Computed values

## Ta₂CoNi₅Al₄ in I4/mmm
r²SCAN results
density of states N(E) averaged over approximately EF ± 0.4 eV: 0.665 states/eV per atom
E_mix (ref. TaCo₃Al₂ and TaNi₃Al₂, both P4/mmm): 9.079 meV per atom

## Ti₃Pt in Pm3̄n, W incorporated on the Pt sublattice, site fraction 1/8
r²SCAN results
density of states N(E) averaged over approximately EF ± 0.4 eV: 1.209 states/eV per atom

## Pd7Cu4In in P-1
r²SCAN results
density of states N(E) averaged over approximately EF ± 0.4 eV: 0.523 states/eV per atom

## Ca₂ScAg₃ in P4/mmm, Pd incorporated on the Ag sublattice (13-fold site), x_Pd = 16.7%
HSE06 results
remark: doubtful: the k-mesh, or the interpolation on it, may be too coarse
density of states N(E) averaged over approximately EF ± 0.4 eV: 0.553 states/eV per atom

## Cu₃SbSe₄ in I4̄2m, Zr incorporated on the Sb sublattice, site fraction 1/4
PBEsol results
density of states N(E) averaged over approximately EF ± 0.4 eV: 0.419 states/eV per atom

## Hf₃TaMn₄ in P4/mmm, Nb incorporated on the Ta sublattice, site fraction 1/4
r²SCAN+rVV10 results
density of states N(E) averaged over approximately EF ± 0.4 eV: 0.873 states/eV per atom
spin polarization around the Fermi energy: -60.87 %
net spin magnetization integrated over the cell: 9.264 μB
maximum spin magnetic moment on a single atom: 1.555 μB

## B11 TiAu in P4/nmm, Zr incorporated on the Au sublattice, x_Zr = 12.5%
PBEsol results
density of states N(E) averaged over approximately EF ± 0.4 eV: 0.820 states/eV per atom

## AgCuSn in F4̄3m
r²SCAN+rVV10 results
density of states N(E) averaged over approximately EF ± 0.4 eV: 0.351 states/eV per atom

## Mo5Sb4 in I4/m
PBEsol results
density of states N(E) averaged over approximately EF ± 0.4 eV: 0.633 states/eV per atom

## Cu₂PS₄ in I4̄2m, As incorporated on the P sublattice, site fraction 1/8
HSE06 results
remark: doubtful: it relaxed to a cell whose proportions differ from the given one's by over 8%
density of states N(E) averaged over approximately EF ± 0.4 eV: 0.509 states/eV per atom

## Ti3MnPt12 in P4/mmm
r²SCAN results
density of states N(E) averaged over approximately EF ± 0.4 eV: 0.465 states/eV per atom
spin polarization around the Fermi energy: 8.50 %
maximum spin magnetic moment on a single atom: 4.291 μB

## Nb₄InSiC₂ in P6̄m2, neutral antisite Si on the In sublattice, 32 atoms/cell
PBEsol results
density of states N(E) averaged over approximately EF ± 0.4 eV: 0.450 states/eV per atom

## HfZrTi4N6 in P3m1, O substituting for N (site 2 of 6), 1 in 24
r²SCAN+D3(BJ) results
density of states N(E) averaged over approximately EF ± 0.4 eV: 0.387 states/eV per atom

## Ag3AsSe4 in P-43m, neutral Ag-on-Se antisite, 32-atom cell
r²SCAN+rVV10 results
density of states N(E) averaged over approximately EF ± 0.4 eV: 0.301 states/eV per atom

## CaMgYZn in F4̄3m, Cu incorporated on the Zn sublattice, site fraction 1/8
HSE06 results
density of states N(E) averaged over approximately EF ± 0.4 eV: 0.578 states/eV per atom

## MgHf12Al3 in P4/mmm
r²SCAN+SOC results
density of states N(E) averaged over approximately EF ± 0.4 eV: 0.796 states/eV per atom